We ran GLLB-SC on hexagonal O3W in P6/mmm and found that its orientationally averaged effective hole mass (harmonic average) is 1.914 m₀. When lead strontium hafnium oxide (PbSrHf2O6) in I-42m is calculated with revPBE (remark: doubtful), the orientationally averaged effective hole mass (harmonic average) is 1.971 m₀. When InB3N3As in Pmm2 is calculated with MS2 (remark: doubtful), the orientationally averaged effective hole mass (harmonic average) is 0.510 m₀. When c-AsB is calculated with GLLB-SC, the orientationally averaged effective hole mass (harmonic average) is 0.229 m₀. When P2PtSe6Sn in C2 is calculated with r2SCAN+rVV10, the orientationally averaged effective hole mass (harmonic average) is 1.887 m₀. We ran DFT (PBEsol) on ordered Mg0.4Cd0.4Hg0.2Se in R3m and found that its orientationally averaged effective hole mass (harmonic average) is 0.161 m₀. When C2Mg2O3S3 in C2 is calculated with DFT (PBE), the orientationally averaged effective hole mass (harmonic average) is 3.661 m₀, the shear modulus (VRH average) is 8.88 GPa, the E_VRH is 24.56 GPa, the isotropic Poisson ratio (VRH) is 0.383 and the isotropic aggregate VP is 4.917 km s⁻¹. We ran r2SCAN meta-GGA on Cd4Zn2SSe5 in P3m1 and found that its orientationally averaged effective hole mass (harmonic average) is 0.349 m₀. We ran r2SCAN meta-GGA on a sheet of VReS4 (+2% biaxial strain in its plane) and found that its orientationally averaged effective hole mass (harmonic average) is 1.768 m₀, its E_strain is 11.26 meV per atom and its average in-plane stress σ2D (+ tensile, − compressive) is 3.173 N/m. When BaSrZr2O6 in Amm2 (+0.75% uniaxial strain along [010]) is calculated with DFT (PBEsol), the orientationally averaged effective hole mass (harmonic average) is 1.248 m₀, the E_strain is 0.508 meV per atom and the axial stress under uniaxial loading (tensile positive) is 1.670 GPa. We ran DFT (PBE) on rhombohedral BaTiO3 in R3m (+2% biaxial strain in the (0001) plane) and found that its orientationally averaged effective hole mass (harmonic average) is 1.398 m₀. We ran DFT (PBEsol) on SrTiGeO5 in P21/c (-2.4% biaxial strain in the (001) plane) and found that its orientationally averaged effective hole mass (harmonic average) is 2.639 m₀, its E_strain is 10.40 meV per atom and its mean in-plane normal stress in the tension-positive convention is -5.606 GPa. When zinc manganese oxide (ZnMn3O7) in R-3 ((0001) in-plane biaxial strain of +1%) is calculated with DFT (PBEsol), the orientationally averaged effective hole mass (harmonic average) is 4.726 m₀, the largest single-site spin moment (m_max) is 2.433 μ_B, the E_strain is 2.033 meV per atom and the mean in-plane normal stress in the tension-positive convention is 3.432 GPa. We ran SCAN on ordered PbS0.4Se0.4Te0.2 in I-4m2 and found that its orientationally averaged effective hole mass (harmonic average) is 0.295 m₀. When Al5P4As in Imm2 (-2% uniaxial strain along [100]) is calculated with PBE+D3(BJ), the orientationally averaged effective hole mass (harmonic average) is 0.422 m₀. We ran DFT (PBEsol) on ordered In0.5Al0.5P0.75Sb0.25 in Cmm2 and found that its orientationally averaged effective hole mass (harmonic average) is 0.165 m₀.